Calculated properties

## Sr2ZnPAs in P21/m
r²SCAN+D3(BJ) results
remark: doubtful
static permittivity: 17

## Cd3 S4 Se1 Zn2 in Cm
LDA results
mean electron mass: 0.12 m_e